DFT results

compound, symmetry, functional, result, experimental value
tetragonal Ta3W2Ru, P4/mmm, SevenNet-0 (machine-learned potential), C44 42.60 GPa; Hill-averaged Poisson ratio 0.428; polycrystalline longitudinal elastic wave velocity vl 4.236 km s⁻¹; polycrystalline transverse sound velocity 1.498 km s⁻¹; Debye temperature from elastic wave velocities 197.8 K, -
tetragonal ordered BeZn0.5Hg0.5Se2, I-4, PET-OMat-S (machine-learned potential), C44 40.15 GPa; Hill-averaged Poisson ratio 0.278; polycrystalline longitudinal elastic wave velocity vl 4.191 km s⁻¹; polycrystalline transverse sound velocity 2.324 km s⁻¹; Debye temperature from elastic wave velocities 276.8 K, -
cubic Au3VSe4, P-43m, GGA-PBEsol, C44 12.92 GPa; Hill-averaged Poisson ratio 0.311; polycrystalline longitudinal elastic wave velocity vl 2.735 km s⁻¹; polycrystalline transverse sound velocity 1.433 km s⁻¹; Debye temperature from elastic wave velocities 160.6 K, -
rhombohedral ordered Rb0.5K0.5H, R3m, SevenNet-0 (machine-learned potential), C44 5.21 GPa; Hill-averaged Poisson ratio 0.276; polycrystalline longitudinal elastic wave velocity vl 3.465 km s⁻¹; polycrystalline transverse sound velocity 1.928 km s⁻¹; Debye temperature from elastic wave velocities 215.6 K, -
tetragonal ordered Al2CS0.5Se0.5, I-4, PET-OMAD-S (machine-learned potential), C44 89.47 GPa; Hill-averaged Poisson ratio 0.257; polycrystalline longitudinal elastic wave velocity vl 7.774 km s⁻¹; polycrystalline transverse sound velocity 4.445 km s⁻¹; Debye temperature from elastic wave velocities 586.1 K, -
cubic ScAuZnIn, F-43m, GGA-PBEsol, C44 54.95 GPa; direction-averaged Drude plasma frequency 5.503 eV; orientation-averaged ρλ product 13.65 10⁻¹⁶ Ω m²; Hill-averaged Poisson ratio 0.370, -
trigonal magnesium orthogermanate (Mg2GeO4), P-3m1, SevenNet-l3i5 (machine-learned potential), C44 58.93 GPa; Hill-averaged Poisson ratio 0.269; polycrystalline longitudinal elastic wave velocity vl 6.963 km s⁻¹; polycrystalline transverse sound velocity 3.915 km s⁻¹; Debye temperature from elastic wave velocities 576.6 K, "Mg2GeO4 (olivine structure, Pnma): longitudinal speed of sound 7.4 km/s (polycrystal, bulk density 4.028 g/cm3), transverse speed of sound 4.22 km/s (polycrystal, bulk density 3.97 g/cm3)"
BaCaAg2P2, P-3m1, PET-OMAD-S (machine-learned potential), C44 33.43 GPa; Hill-averaged Poisson ratio 0.259; polycrystalline longitudinal elastic wave velocity vl 4.384 km s⁻¹; polycrystalline transverse sound velocity 2.502 km s⁻¹; Debye temperature from elastic wave velocities 293.4 K, -
EuLiSF, P4/nmm, HSE12s, C44 36.72 GPa; largest local spin magnetic moment μ_spin 6.888 μB; Hill-averaged Poisson ratio 0.240; polycrystalline longitudinal elastic wave velocity vl 4.477 km s⁻¹; polycrystalline transverse sound velocity 2.619 km s⁻¹; Debye temperature from elastic wave velocities 333.8 K, -
rhombohedral SrGeTe2, R-3m, PET-MAD-S 1.6 (machine-learned potential), C44 38.04 GPa; Hill-averaged Poisson ratio 0.246; polycrystalline longitudinal elastic wave velocity vl 3.804 km s⁻¹; polycrystalline transverse sound velocity 2.208 km s⁻¹; Debye temperature from elastic wave velocities 229.0 K, -
LaFe2In2B, P4/mmm, PET-OMat-S (machine-learned potential), C44 76.95 GPa; Hill-averaged Poisson ratio 0.203; polycrystalline longitudinal elastic wave velocity vl 4.790 km s⁻¹; polycrystalline transverse sound velocity 2.924 km s⁻¹; Debye temperature from elastic wave velocities 369.6 K, -
rhombohedral LiLaSn2O6, R3, SevenNet-0+D3(BJ) (machine-learned potential), C44 60.13 GPa; Hill-averaged Poisson ratio 0.302; polycrystalline longitudinal elastic wave velocity vl 5.757 km s⁻¹; polycrystalline transverse sound velocity 3.063 km s⁻¹; Debye temperature from elastic wave velocities 437.0 K, -